[DFT (PBEsol)] cobalt yellow (K3CoN6O12), neutral vacant N site (VN), 44-atom cell: total spin moment m_s of the cell = 1 Bohr magnetons, largest on-site spin moment = 0.329 Bohr magnetons
[r2SCAN+D3(BJ)] SbTeCl (P3m1), neutral vacant Cl site (VCl), 27-atom cell (remark: doubtful): total spin moment m_s of the cell = 0.500 Bohr magnetons, largest on-site spin moment = 0.069 Bohr magnetons
[PBEsol+U] MgMoN2 (P6_3/mmc), La substituting for Mo (LaMo), 1 in 8 (remark: doubtful): total spin moment m_s of the cell = 2.92 Bohr magnetons
[r2SCAN meta-GGA] Ba2LaFeO6 (Fm-3m), Sc substituting for La (ScLa), 1 in 4: total spin moment m_s of the cell = 12 Bohr magnetons, largest on-site spin moment = 2.641 Bohr magnetons
[DFT (PBEsol)] Rb2LiInF6 (Fm-3m), Ba substituting for Rb (BaRb), 1 in 8 (remark: doubtful): total spin moment m_s of the cell = 0.342 Bohr magnetons, largest on-site spin moment = 0.016 Bohr magnetons
[r2SCANh] Ca2Ta2O7 (Fd-3m), Bi substituting for Ca, 1 in 8 (remark: doubtful): total spin moment m_s of the cell = 0.500 Bohr magnetons, largest on-site spin moment = 0.048 Bohr magnetons
[DFT (PBEsol)] InAl2BN4 (P-42m), neutral vacant N site (VN), 32-atom cell (remark: doubtful): total spin moment m_s of the cell = 0.167 Bohr magnetons, largest on-site spin moment = 0.009 Bohr magnetons
[DFT (PBEsol)] NaSrRhF6 (P312), neutral O interstitial (O_i), 27-atom cell: total spin moment m_s of the cell = 2 Bohr magnetons, largest on-site spin moment = 0.652 Bohr magnetons
[DFT (PBEsol)] tetragonal platinum monosulfide, Si substituting for S (SiS), 1 in 16 (remark: doubtful: the moment doesn't fit the electron count, so bands are partly filled on this k-mesh): total spin moment m_s of the cell = 0.764 Bohr magnetons, largest on-site spin moment = 0.061 Bohr magnetons
[DFT-LDA] MgSn2ZnO4 (Pm), N substituting for O (site 1 of 4), 1 in 16 (remark: doubtful: the moment doesn't fit the electron count, so bands are partly filled on this k-mesh): total spin moment m_s of the cell = 0.801 Bohr magnetons, largest on-site spin moment = 0.149 Bohr magnetons
[rMS-RPBEl] Cd5ZnS2Se4 (P31m), neutral antisite S on the Cd sublattice (SCd) (next to 1 S and 3 Se), 36-atom cell: total spin moment m_s of the cell = 1.998 Bohr magnetons, largest on-site spin moment = 0.567 Bohr magnetons
[DFT (PBEsol)] In3NPAs (Cm), neutral As self-interstitial (As_i), 36-atom cell (remark: doubtful: the moment doesn't fit the electron count, so bands are partly filled on this k-mesh): total spin moment m_s of the cell = 0.889 Bohr magnetons, largest on-site spin moment = 0.117 Bohr magnetons
[r2SCAN+D3(BJ)] sulphur (S) (P3_2), substitutional Co atom (CoS) (site 2 of 2), 1 in 27: total spin moment m_s of the cell = 3 Bohr magnetons, largest on-site spin moment = 2.204 Bohr magnetons
[DFT-LDA] strontium orthostannate (Sr2SnO4) (P4_2/ncm), Rh substituting for Sr (RhSr), 1 in 8: total spin moment m_s of the cell = 1 Bohr magnetons
[SOGGA] Ti2Cu3Al (P63/mmc), neutral Al vacancy, 36-atom cell (remark: doubtful): total spin moment m_s of the cell = 16.33 Bohr magnetons
[r2SCAN+rVV10] La3CrAlS7 (P6_3), neutral S self-interstitial (S_i), 24-atom cell: total spin moment m_s of the cell = 8 Bohr magnetons, largest on-site spin moment = 3.431 Bohr magnetons
[TASK] ilmenite-type ZnSnO3 (R-3), Co substituting for Zn, 25% Co: total spin moment m_s of the cell = 3.001 Bohr magnetons, largest on-site spin moment = 2.743 Bohr magnetons
[DFT (PBEsol)] Sr2NbN3 (C2/c), Hf substituting for Nb, 1 in 4: total spin moment m_s of the cell = 0.996 Bohr magnetons, largest on-site spin moment = 0.256 Bohr magnetons
[revTPSS] AgCrTiS4 (I2_12_12_1), Ta substituting for Ti (TaTi), 1 in 4 (remark: doubtful: the moment doesn't fit the electron count, so bands are partly filled on this k-mesh): total spin moment m_s of the cell = 11.35 Bohr magnetons, largest on-site spin moment = 2.900 Bohr magnetons
[r2SCAN meta-GGA] TaMnPt2 (P4/mmm), Hf substituting for Ta (HfTa), 1 in 8: total spin moment m_s of the cell = 16.75 Bohr magnetons, largest on-site spin moment = 3.205 Bohr magnetons
[DFT (PBEsol)] 4H-silicon carbide, Nb substituting for Si (NbSi) (site 1 of 2), 1 in 16 (remark: doubtful: the moment doesn't fit the electron count, so bands are partly filled on this k-mesh): total spin moment m_s of the cell = 0.873 Bohr magnetons, largest on-site spin moment = 0.466 Bohr magnetons
[DFT (PBEsol)] TiV2MoO10 (P4), neutral vacant vanadium site (Va_V), 28-atom cell: total spin moment m_s of the cell = 1 Bohr magnetons
[rVV10] Sc2I3 (C2/m), Ti substituting for Sc (TiSc) (4-fold site), 12.5% Ti: total spin moment m_s of the cell = 1 Bohr magnetons, largest on-site spin moment = 0.862 Bohr magnetons
[r2SCAN+rVV10] zinc aluminum telluride (ZnAl2Te4) (P-42m), Ni substituting for Al (NiAl), 1 in 8: total spin moment m_s of the cell = 3 Bohr magnetons, largest on-site spin moment = 1.309 Bohr magnetons
[r2SCAN meta-GGA] MgMnBi2S4Br2 (C2/m), neutral antisite Br on the S sublattice (BrS) (3-fold site), 30-atom cell (remark: not the ground state; doubtful): total spin moment m_s of the cell = 14 Bohr magnetons
[DFT-LDA] Zn8S3Se3Te2 (P3m1), neutral vacant Zn site (VZn) (site 4 of 8), 48-atom cell (remark: doubtful): total spin moment m_s of the cell = 0.000 Bohr magnetons
[r2SCAN meta-GGA] AgTl2CrCl6 (C2/m), Mg substituting for Tl, 1 in 8: total spin moment m_s of the cell = 13 Bohr magnetons, largest on-site spin moment = 3.394 Bohr magnetons
[DFT (PBEsol)] m-lanthanum niobate, Pd substituting for Nb (PdNb), 1 in 4: total spin moment m_s of the cell = 1 Bohr magnetons, largest on-site spin moment = 0.289 Bohr magnetons
[DFT-LDA] In3Ga2Al3As8 (P222), Cd substituting for In (CdIn) (site 2 of 3), 1 in 6 (remark: doubtful): total spin moment m_s of the cell = 0.000 Bohr magnetons, largest on-site spin moment = 0.000 Bohr magnetons
[PBEsol+D3] In5AlP3As3 (P1), neutral P self-interstitial (P_i), 24-atom cell (remark: doubtful): total spin moment m_s of the cell = 0.330 Bohr magnetons, largest on-site spin moment = 0.044 Bohr magnetons
[vdW-DF2] lanthanum metaborate (LaB3O6) (C2/c), P substituting for O (PO) (site 1 of 3), 1 in 36: total spin moment m_s of the cell = 1 Bohr magnetons, largest on-site spin moment = 0.779 Bohr magnetons
[r2SCAN meta-GGA] ferroelectric LN (R3c), neutral F interstitial (F_i), 40-atom cell: total spin moment m_s of the cell = 1 Bohr magnetons, largest on-site spin moment = 0.457 Bohr magnetons